5-atom Sn cluster on CH3-terminated Si(111), with one CH3 per top-layer Si atom, lowest form found, unreacted with the surface | PBEsol (remark: the same calculation in r2SCAN+rVV10 missed its lab check; the program warned about an electronic state) | per-atom atomisation energy of the adsorbed cluster into gas-phase atoms, leaving the clean slab 2.74 eV
AlSb, point defect Ag_Al | r2SCAN+rVV10 | Bader charge of the Ag atom in charge state 0 -0.11 e | Bader charge of the Ag atom in charge state -1 -0.14 e | Bader charge of the Ag atom in charge state -2 -0.16 e
H-covered AlN(000-1), reaction AlCl3(g) + H* → AlCl2* + HCl(g) (exchange with a surface group; the molecule's Cl atom bonds to the surface group's H atom, and the rest of the molecule stays on the surface) at a surface N atom, H on three top atoms in four, 1.00 nm² cell | r2SCAN+rVV10 (remark: not checked against measurements) | E(separated products) − E(separated reactants) -0.52 eV
HCOOH on PF3-precovered Rh(111) (3.0 PF3/nm²), 1.01 nm² cell | r2SCAN+rVV10//rev-vdW-DF2 (remark: the same calculation in rev-vdW-DF2 missed its lab check on clean surfaces; the slab's lower magnetic state isn't used) | adsorption energy (negative values indicate binding) -1.02 eV
clean β-Si3N4(0001) slab, C atom (in C4F5; bonded to F and 2 C, and to N of the surface) of reacted octafluorocyclobutane (split into C4F5 (on N and Si) and 3 × F (on Si)), coverage 0.67 per nm² | PBEsol ΔSCF on r2SCAN+rVV10 geometries (remark: its lab check passed, but had no case like this; the surface is metastable, as it has a lower form; other products may be lower) | C 1s binding energy (referenced to the vacuum level of the adsorbate-free surface, calibrated to one measured line) 294.79 eV
amorphous HfO2 surface with 6.7 OH groups per nm², band of the bend of OH bonded to two Hf (mixed with the symmetric Hf-O stretch of OH bonded to two Hf; the 6th highest in wavenumber of 6 such; 2 modes per cell), 1.2 nm² cell | r2SCAN+rVV10 (remark: such values missed their lab check in r2SCAN+rVV10; one small patch, and a learned potential made the glass; less sure, as it couples to atoms that were held) | harmonic wave number of the lowest-energy mode in the band 461 1/cm | maximum harmonic wavenumber among the band's modes 471 1/cm
undercoordinated As atom with a dangling bond and back bonds to two Ga and one In near the interface between Al2O3 and (110) In0.5Ga0.5As, 1.0 Å into the In0.5Ga0.5As from interface 1, the upper (110) face of In0.5Ga0.5As against Al2O3, total charge 0, reaction: among the atoms of As• + HF, a step that breaks As-H and forms As-H | HSE06 + transition-state theory with a kT/h prefactor (remark: one path at one site in one model; a more direct path may be much lower; not checked against measurements) | zero-point-corrected log10 of the reverse reaction rate in s⁻¹ at 125 °C -14.9 | zero-point-corrected log10 of the reverse reaction rate in s⁻¹ at 400 °C -3.3
a-InGaZnO (In:Ga:Zn = 4:1:1), O atom (bonded to 1 In, 1 Ga and 1 Zn; 3.76 Å from the defect) at an O vacancy (charge +2; the missing O was bonded to 2 In, 1 Ga and 1 Zn; nearest metals Zn at 2.2 Å, Ga at 2.3 Å, In at 2.5 Å, In at 2.5 Å and Ga at 3.2 Å) | r2SCAN (remark: such values missed their lab check; a learned potential made the glass; includes a lasting rearrangement of the glass) | nuclear quadrupole coupling constant C_Q of ¹⁷O 5.25 MHz | EFG asymmetry parameter η 0.62
6L-MoS2, AbA CaC AbA CaC AbA BcB stacked, sites lettered from the bottom, anions in capitals | r2SCAN+rVV10 | lattice const. (fixed to the 1L value) 3.171 angstrom | electrostatic potential jump from the vacuum below to the vacuum above -56.0 mV | out-of-plane 2D polarisation (positive upwards) -0.496 pC/m
anatase TiO2 (I41/amd) doped with Sn on 3.12% of the Ti sites (9.1×10²⁰ cm⁻³), periodic array of neutral dopants, at the undoped r2SCAN lattice | r2SCAN (remark: not checked against measurements) | average relative change in lattice parameter for an unconstrained cell 0.227 % | relative c-axis expansion expected on cell optimization 0.446 % | strain normal to the c axis if the cell were allowed to relax 0.117 % | fractional lattice constant change divided by dopant number density 2.48 Å³ | computed bandgap variation arising from impurity-induced lattice strain alone 0.005 eV
m-ZrO2, Ca_Zr-Nb_Zr complex, in its lowest form at each charge | HSE06 (remark: the pair may not be bound; the supercell may bias an open shell's anisotropy; not checked against measurements) | change in defect formation energy at -1.5% volumetric strain under hydrostatic deformation, charge state -3, Fermi level at the VBM 202 meV | change in defect formation energy at +1.5% volumetric strain under hydrostatic deformation, charge state -3, Fermi level at the VBM -159 meV | strain-induced shift in formation energy under -2% in-plane biaxial strain on (001), q = -3, EF = E_VBM 635 meV | strain-induced shift in formation energy under +2% in-plane biaxial strain on (001), q = -3, EF = E_VBM -501 meV | strain-induced shift in formation energy for charge state q = -3 with EF at the valence band maximum, uniaxial stress along [100], ε = -1% 162 meV | strain-induced shift in formation energy for charge state q = -3 with EF at the valence band maximum, uniaxial stress along [100], ε = +1% -161 meV
amorphous indium zinc oxide with an atomic In:Zn ratio of 1:2, O atom (bonded to 2 In and 2 Zn; 2.90 Å from the defect) at an O vacancy holding one H (charge -1; as H on metal; the missing O was bonded to 4 Zn; nearest metals Zn at 1.6 Å, Zn at 1.6 Å, Zn at 1.8 Å, Zn at 2.1 Å and Zn at 3.3 Å) | r2SCAN (remark: not checked against measurements; a learned potential made the glass; it may ionize in a larger cell; metals trap two of the electrons, and in HSE06 such forms are almost never as stable as charge +1; without the cell's charged background, about 0.2 eV higher per unit of positive charge; with the core hole its sign may differ) | initial-state O 1s core-level shift (CLS) from the mean O binding energy in the defect-free film 0.07 eV | defect-induced initial-state shift in the O 1s binding energy of the same atom -0.11 eV
hydroxylated α-cristobalite SiO2(101) (single silanols, 4.9 OH/nm²), band of the C-H stretch of CH3 bonded to Mo (one mode per cell) at the reacting site after the step O-MoCl4* + AlMe3 → O-MoMeCl3* + AlMe2Cl (earlier: MoCl5 binds at O-H and loses Cl as HCl), 1.6 nm² cell | r2SCAN+rVV10 (remark: not checked against measurements; the product may have lower forms) | out-of-plane IR intensity per cell 0.4 km/mol
cluster of 4 Mg atoms on Al(111), lowest heaped or upright form | r2SCAN+rVV10 | minimum intra-cluster Mg-Mg bond length 2.98 angstrom | minimum distance to surface Al atoms 2.81 angstrom | Hirshfeld net spin population N↑ − N↓ of the cluster 0.3 Bohr magnetons | adhesion energy from a single-point free-cluster reference at the supported geometry (positive if bound) 3.58 eV
TiAl3 in I4/mmm, no. 139, D022 structure, in tension along [001], other stresses relaxed | r2SCAN | transverse strain along [100] at 1% tensile strain -0.2 % | transverse strain along [100] at 2.5% tensile strain -0.4 % | transverse strain along [100] at 5% tensile strain -0.6 % | transverse strain along [100] at 7.5% tensile strain -0.8 % | transverse strain along [100] at 10% tensile strain -1.0 % | transverse strain along [100] at 12.5% tensile strain -1.2 %
bare Cu(110), surface Cu atom (bonded to 11 Cu, and to Mo of the adsorbate; 1.1 Å below the adsorbate-free surface's top heavy atom) beside the adsorbed product of the step MoO2Cl2 → MoO2Cl* + Cl*, coverage 0.93 per nm² | PBEsol ΔSCF on r2SCAN+rVV10 geometries (remark: its lab check passed, but had no case like this; not fully relaxed in its magnetic state; the product may have lower forms) | Cu 2p3/2 core-level binding energy relative to EF (calibrated against one experimental peak) 932.77 eV | binding energy offset of the copper 2p3/2 photoemission peak from the substrate's own peak -0.04 eV
gas-phase reaction W(CO)5(pyridine) + e⁻ → W(CO)5⁻ + pyridine⁺ + e⁻, py: pyridine | ωB97M-V//ωB97X-D3(BJ) (remark: not checked against measurements) | minimum energy thermochemically required for the reaction at 0 K 8.65 eV
a-InGaZnO (In:Ga:Zn = 3:2:1), O atom (bonded to 2 In and 1 Ga; 3.97 Å from the defect) at an O vacancy (charge +2; the missing O was bonded to 1 In, 1 Ga and 1 Zn; nearest metals In at 2.2 Å, Ga at 2.5 Å, Zn at 2.7 Å, Zn at 2.7 Å and In at 3.5 Å) | r2SCAN (remark: not checked against measurements; a learned potential made the glass; without the cell's charged background, about 0.2 eV higher per unit of positive charge; with the core hole its sign may differ) | initial-state O 1s core-level shift (CLS) from the mean O binding energy in the defect-free film -0.47 eV | defect-induced initial-state shift in the O 1s binding energy of the same atom 0.04 eV
amorphous indium gallium oxide with an atomic In:Ga ratio of 3:1, O atom (neighbours Ga at 1.91 Å (which has 4 O), Ga at 2.07 Å (5 O), In at 2.23 Å (5 O), In at 2.24 Å (7 O)), defect-free, quenched sample 5, 1 eV broadening, energy scale calibrated to ZnO's measured peak | r2SCAN with a full core hole (remark: such values missed their lab check; a learned potential made the glass) | oxygen K-edge XAS onset (0.25 Mb cross-section threshold) 532.33 eV | intensity-weighted mean energy of the O K-edge absorption (528–548 eV) 538.52 eV | X-ray absorption peak energy Ep (O K edge, 1st of 3 peaks) 533.9 eV | position of the 2nd of 3 oxygen K-edge absorption peaks 536.9 eV | energy position of peak 3 of 3 in the O K-edge absorption spectrum 540.6 eV
gaseous BF3(py), name: trifluoro(pyridine)boron | G0W0@ωB97X-D3(BJ)//ωB97X-D3(BJ) | binding energy of the occupied level numbered 7 from the HOMO, degenerate sets counted once 14.6 eV | binding energy of the occupied level numbered 8 from the HOMO, degenerate sets counted once 14.8 eV | binding energy of the occupied level numbered 9 from the HOMO, degenerate sets counted once 15.5 eV | binding energy of the occupied level numbered 10 from the HOMO, degenerate sets counted once 16.4 eV | binding energy of the occupied level numbered 11 from the HOMO, degenerate sets counted once 16.9 eV | binding energy of the occupied level numbered 12 from the HOMO, degenerate sets counted once 17.0 eV
the reaction Ti(CH3)2Cp2* → Ti(CH3)2(Cp)* + (Cp)* on Si-terminated TiSi(210) (axes b < c < a) | harmonic transition-state theory on rev-vdW-DF2 (remark: this method missed its lab check on barriers; DFT didn't follow the whole path; the saddle is mainly another motion than the bond's breaking) | log10(kf/s⁻¹) at 200 °C 0.3 | log10(kf/s⁻¹) at 300 °C 2.6 | log10(kf/s⁻¹) at 400 °C 4.1 | log₁₀(k_−1/s⁻¹), reverse step, per site with θ = 1 for each reacting adsorbate, T = 300 °C -7.4 | log10 γ at 300 °C, γ = reaction probability per gas-surface collision -6.1
amorphous Ga-Zn oxide (Ga:Zn = 1:2), Ga atom (bonded to 4 O at 1.80 to 1.90 Å) (the lower in coupling of 2 such), defect-free, quenched sample 5 | r2SCAN with semicore states (remark: such values missed their lab check; a learned potential made the glass) | ⁷¹Ga QCC (C_Q) -21.8 MHz
H:Si0.5Ge0.5(100)-2×1 with one terminal H on each of the two atoms of every dimer, recoil ejection of GeH from the surface, kick 50° from the outward normal at a random open azimuth to the group GeH as a whole, which has 2 Ge-Ge and 1 Ge-Si bonds to the surface and whose Ge lies 1.45 Å below the highest atom, 1.22 nm² cell at 0 K | r2SCAN (remark: Bader's method divides the host's own bonds unreliably) | initial Bader charge of the Ge recoil atom 0.20 e | mean Bader charge on the bonded Ge neighbors before the kick -0.21 e | mean Bader charge on the bonded Si neighbors before the kick 0.81 e
alpha-Al2O3 in R-3c, no. 167, N_O-Y_Al complex, in its lowest form at each charge | r2SCAN (remark: not checked against measurements) | algebraically smallest eigenvalue of Pij, the elastic dipole tensor, in the +1 charge state with EF at the valence-band edge (positive if the crystal expands) 17.2 eV | intermediate principal value of the elastic dipole tensor (positive = expansive) for charge state +1, Fermi level at the VBM 25.5 eV | highest elastic dipole principal value for the defect with charge +1, Fermi level at the top of the valence band (expansion positive) 32.2 eV
HfF4(-111) slab, reaction Hf(acac)3* + F* + Sn(acac)2(g) → Hf(acac)4* + SnF(acac)(g) at a top Hf atom (originally bonded to 6 F), 1.78 nm² cell | HSE06-D3(BJ)//r2SCAN+rVV10 (remark: not checked against measurements; a state may be metastable; crowded by its periodic images) | ΔE_rxn for the ligand-uptake step 0.30 eV
gaseous CrOF, name: fluorooxochromium | binary-encounter-Bethe (BEB) theory on G0W0 levels//ωB97X-D3(BJ) (remark: not checked against measurements) | total electron-impact ionization cross section at 70 eV 6.10 Å² | total electron-impact ionization cross section at 100 eV 6.40 Å² | total electron-impact ionization cross section at 200 eV 5.78 Å² | total electron-impact ionization cross section at 500 eV 3.80 Å² | total electron-impact ionization cross section at 1000 eV 2.42 Å²
a-InGaZnO (In:Ga:Zn = 3:1:1), Ga atom (bonded to 4 O; 3.21 Å from the defect) at interstitial H (charge -1; as a hydroxyl; nearest metals In at 2.4 Å, In at 2.7 Å, In at 2.7 Å, In at 3.0 Å and Ga at 3.2 Å) | HSE06 on r2SCAN geometries (remark: such values missed their lab check; a learned potential made the glass; the structure isn't a minimum in HSE06; it may ionize in a larger cell; metals trap two of the electrons, and in HSE06 such forms are almost never as stable as charge +1; the sign means little, as η is near 1) | ⁷¹Ga QCC (C_Q) -20.6 MHz
wz-AlN:Zn,Hf with 8.33% Zn and 8.33% Hf as percentages of all cation sites, (0001) film at +1% biaxial strain, one quasi-random Al40Zn4Hf4N48 cell, uniform polarization reversal through the layered hexagonal structure | r2SCAN+rVV10 (remark: not checked against measurements) | energy barrier to polarisation reversal, ΔEb 291.4 meV per formula unit | energy difference between the reversed and initial states at fixed dopant positions 0.8 meV per formula unit | spontaneous polarisation along c, taken as half the switched charge 120.4 μC/cm²
amorphous GeO2, reaction Ge-O + HBr → Ge-Br + H-O of one molecule with one Ge-O bond, at one 1.74 Å bond picked for a low transition state, with the attacked Ge bonded to 4 O, and the leaving O to 2 Ge at an angle of 131° to the bond | transition-state theory on r2SCAN+rVV10 (remark: not checked against measurements; a learned potential made the glass; rough, as the saddle's unstable mode wasn't resolved; the attacked bond doesn't fully break; a higher saddle may lie on the way; no tunnelling or back reaction) | lg A at 900 °C (prefactor A in s⁻¹, incl. ZPVE contribution) 12.3
anatase TiO2 with 2 Ga for Ti and 1 O vacancy in 24 formula units, lowest arrangement found, stress-free, space group P2/m, the ideal anatase cell's axes a ≤ b, single domain at 0 K and fixed strain | PBEsol (remark: the same calculation in r2SCAN+rVV10 missed its lab check; its symmetry isn't settled) | mean static dielectric constant ε0 44.2 | a-axis static dielectric constant 47.4 | b-axis static k value 59.1 | static dielectric tensor component εcc 26.2
Pt2Si in I4/mmm, no. 139, freestanding 1.29-nm-thick (001)-oriented thin film, 9 atomic layers, both faces Si-terminated | PBEsol + non-self-consistent spin-orbit coupling on rescaled r2SCAN geometries | N(EF) 0.346 states/(eV atom)
gaseous AlH(NH3), name: amminehydridoaluminium | binary-encounter-Bethe (BEB) theory on G0W0 levels//ωB97X-D3(BJ) (remark: not checked against measurements) | Maxwellian electron-impact ionization rate coefficient at Te = 2 eV 1.8e-15 m³/s | Maxwellian electron-impact ionization rate coefficient at Te = 3 eV 7.9e-15 m³/s | Maxwellian electron-impact ionization rate coefficient at Te = 5 eV 2.9e-14 m³/s | Maxwellian electron-impact ionization rate coefficient at Te = 10 eV 9.4e-14 m³/s